Ni2Si (Pnma), P on Si's site near Si on Ni's site, replacing one 4c Ni atom whose nearest neighbor is Si at 2.32 Å
functional: LAK + defect scattering theory
remark: not checked against measurements
average residual resistivity per at.% over crystal directions, dilute limit: 29.3 μΩ cm per at.%

Al3Ti (I4/mmm), vacancy on the titanium sublattice neighboring an interstitial carbon atom, D022 structure
functional: RPBE + defect scattering theory
remark: not checked against measurements; probably only metastable against splitting into two defects
average residual resistivity per at.% over crystal directions, dilute limit: 35.4 μΩ cm per at.%

Cu3Al (Pmmn), O at a vacancy of Cu near Cu on Al's site, with the a axis shorter than b
functional: RPBE + defect scattering theory
remark: not checked against measurements
average residual resistivity per at.% over crystal directions, dilute limit: 14.7 μΩ cm per at.%

Au (Fm-3m), single vacancy neighboring an interstitial boron atom
functional: RPBE + defect scattering theory
remark: another form has nearly the same energy
residual resistivity per atomic percent in the dilute limit: 6.05 μΩ cm per at.%

CuAl2 (I4/mcm), vacancy on the copper sublattice neighboring an interstitial oxygen atom
functional: RPBE + defect scattering theory
remark: not checked against measurements
average residual resistivity per at.% over crystal directions, dilute limit: 10.4 μΩ cm per at.%

Al3Sc (Pm-3m), added Sc atom, having taken the site of one Al, which it pushed off
functional: RPBE + defect scattering theory
remark: not checked against measurements; less reliable, as a host atom has left its site
residual resistivity per atomic percent in the dilute limit: 26.3 μΩ cm per at.%

Al (Fm-3m), single vacancy neighboring an interstitial boron atom
functional: PBEsol + defect scattering theory
residual resistivity per atomic percent in the dilute limit: 3.43 μΩ cm per at.%

PtAl2 (Fm-3m), N at a vacancy of Pt near Pt on Al's site
functional: PBEsol + defect scattering theory
remark: not checked against measurements
residual resistivity per atomic percent in the dilute limit: 17.7 μΩ cm per at.%

Al3Ir (P63/mmc), vacancy on the aluminum sublattice neighboring an interstitial oxygen atom, vacancy on the 4f Al site
functional: r2SCAN + defect scattering theory
remark: not checked against measurements; the lattice has imaginary phonons in one or more functionals; may not be converged with the cell's size; a host atom left its site as it relaxed
average residual resistivity per at.% over crystal directions, dilute limit: 66.6 μΩ cm per at.%
Δρ0,a/c in the dilute limit: 61.5 μΩ cm per at.%
specific residual resistivity along the c axis (dilute limit): 76.7 μΩ cm per at.%

HfSi2 (Cmcm), Cl on Si's site near Si on Hf's site
functional: RPBE + defect scattering theory
remark: not checked against measurements
average residual resistivity per at.% over crystal directions, dilute limit: 44.3 μΩ cm per at.%

TiSi (Pnma), interstitial C next to a vacancy of Ti
functional: RPBE + defect scattering theory
remark: not checked against measurements; only the initial slope, as a whole at.% may add far less; only metastable, as the same atoms are lower as a pair
average residual resistivity per at.% over crystal directions, dilute limit: 86.1 μΩ cm per at.%

AuAl2 (Fm-3m), C at a vacancy of Au near Au on Al's site
functional: PBEsol + defect scattering theory
remark: not checked against measurements; less reliable, as a host atom has left its site; spin-orbit coupling would change it
residual resistivity per atomic percent in the dilute limit: 15.6 μΩ cm per at.%

ZrSi2 (Cmcm), H substituting for Si in an off-center position, the 4c Si site whose nearest neighbor is Si at 2.60 Å
functional: r2SCAN + defect scattering theory
remark: not checked against measurements; another form may be the real one
Δρ0,a/c in the dilute limit: 13.9 μΩ cm per at.%

RuAl (Pm-3m), vacancy on the ruthenium sublattice neighboring an interstitial nitrogen atom
functional: LAK + defect scattering theory
remark: not checked against measurements
residual resistivity per atomic percent in the dilute limit: 10.1 μΩ cm per at.%

NiSi (Pnma), P on Si's site near Si on Ni's site
functional: r2SCAN + defect scattering theory
remark: not checked against measurements
average residual resistivity per at.% over crystal directions, dilute limit: 24.9 μΩ cm per at.%
Δρ0,a/c in the dilute limit: 16.7 μΩ cm per at.%
specific residual resistivity along the b axis (dilute limit): 24.7 μΩ cm per at.%
specific residual resistivity along the c axis (dilute limit): 33.4 μΩ cm per at.%

Al3Nb (I4/mmm), interstitial O next to a vacancy of Al, vacancy on the 4d Al site, D022 structure
functional: LAK + defect scattering theory
remark: not checked against measurements; only the initial slope, as a whole at.% may add far less
average residual resistivity per at.% over crystal directions, dilute limit: 210 μΩ cm per at.%

PtSi (Pnma), interstitial chlorine atom, having pushed one Pt off its site
functional: LAK + defect scattering theory
remark: not checked against measurements; the crystal distorts easily, so it may depend on the cell; less reliable, as a host atom has left its site; may depend on the cell's size
average residual resistivity per at.% over crystal directions, dilute limit: 67.7 μΩ cm per at.%

Al2Ca (Fd-3m), added Ca atom, having taken the site of one Al, which it pushed off
functional: LAK + defect scattering theory
remark: not checked against measurements; less reliable, as a host atom has left its site
residual resistivity per atomic percent in the dilute limit: 26.3 μΩ cm per at.%

HfAl (Cmcm), interstitial N next to a vacancy of Al, in a hole beside the vacant site
functional: RPBE + defect scattering theory
remark: not checked against measurements
average residual resistivity per at.% over crystal directions, dilute limit: 31.4 μΩ cm per at.%